Calculated properties

Formula & Symmetry & System & Method & Remark & Electron effective mass [electron masses] \\
\hline
ordered Sc$_{0.5}$Al$_{0.5}$N & No. 156 & uniaxially strained by -3.6% along [11-20], zero transverse strain & DFT (PBEsol) & doubtful & 0.78 \\
Pb$_{2}$TiSnO$_{6}$ & No. 123 & - & DFT (r2SCAN) & doubtful & 0.76 \\
ordered Zn$_{3}$Ga$_{0.5}$Al$_{1.5}$O$_{6}$ & No. 8 & +1% [001] uniaxial strain & DFT (PBE) & - & 0.25 \\
SiCO$_{4}$ & No. 5 & under 5 GPa & DFT (PBEsol) & doubtful & 3.94 \\